DFT results

At the DFT (PBE) level, the (11-20) surface of NaSn2As2 (R-3m) (6.1 Å film) shows a mean density of states in a window of roughly ±0.2 eV centred on EF of 0.890 states/eV per atom. At the DFT (PBEsol) level, HfZr2SiO8 (I-4) shows a unit-cell parameter a of 4.940 Å and a cell parameter along the c axis of 10.37 Å. At the DFT (PBE) level, a neutral Mo-on-W antisite (next to 4 Mo and 4 W) in W3Mo5 (C2/m) (32-atom cell, Mo-rich) (remark: doubtful: it includes the strain energy of another functional's geometry) shows an E_f of 0.00 eV. At the r2SCAN meta-GGA level, the (001) surface of rock-salt PbTe (Fm-3m) (16.1 Å film) shows an ionization energy of 4.76 eV. As measured, PbTe (Fm-3m) has an ionisation energy of 5 eV (photoemission threshold). According to DFT (PBEsol), an orthorhombic ordered Sn0.5Ge0.5O2(100) slab (Cmmm) (slab thickness = 9.7 Å) has an ionization energy of 7.77 eV. At the PBEsol+D3(BJ) level, a chalcopyrite silver aluminum sulfide(110) slab (slab thickness = 8.0 Å) shows a computed lowest direct bandgap of 2.147 eV. Measurements on bulk AgAlS2 (chalcopyrite, I-42d) find a band gap of 3.13 eV. According to DFT (PBE), a B_{Si} center (site 4 of 6) in tetragonal GeSi11 (P-4m2) (dopant: B, 9.09%) has a unit-cell parameter a of 3.779 Å, a cell parameter along the c axis of 16.12 Å, an average distance from the dopant site to its 4 nearest neighbors of 2.129 Å and an atomic volume change ΔΩ/Ω0 of -7.148 %. According to DFT (PBE), the (010) surface of Ta2O5 (Cmmm) (13.1 Å film) has a computed bandgap of 1.00 eV. In the lab, bulk Ta2O5 (phase not stated) shows a band gap of 4.0 eV. According to revTPSS, Ni substituting for Al in RhAl2 (Fm-3m) (1 in 16) (remark: doubtful: it includes the strain energy of another functional's geometry) has a substitution energy of 1.53 eV. According to DFT (PBE), a neutral P vacancy in NaZnP (P4/nmm) (24-atom cell) (remark: doubtful) has a net spin magnetisation per cell of 0.000 μB and a highest spin moment of any atom of 0.000 μB. According to DFT (PBEsol), SnPb2Mg3Se6 (C2/m) (remark: doubtful: it includes the strain energy of another functional's geometry) has a formation energy per atom of -0.83 eV atom⁻¹. According to optB88-vdW, triclinic NbMoAs4 (niobium molybdenum arsenide) (P1) has a mean density of states in a window of roughly ±0.4 eV centred on EF of 0.421 states/eV per atom. According to MACE-MPA-0 (machine-learned potential), a Ga_{Cd} center (site 3 of 3) in monoclinic Cd3ZnS2Se2 (Pm) (substitution level 1/12) has a substitution energy of 0.51 eV. According to PBE+D3(BJ), trigonal GeSiCSn (P3m1) has a mean density of states in a window of roughly ±0.4 eV centred on EF of 0.087 states/eV per atom. According to DFT (PBE), tetragonal ordered Sn0.25Si0.125Ge0.625 (P-42m) has a mean density of states in a window of roughly ±0.4 eV centred on EF of 0.071 states/eV per atom and a mixing energy relative to Si3Ge5 and Sn3Ge5 in the P-43m structure of 25.24 meV/atom. At the DFT (PBEsol) level, orthorhombic ordered Sc0.5Ga0.5N (Pmmn) shows a highest Γ-point phonon frequency of the simulation cell of 631.3 cm-1.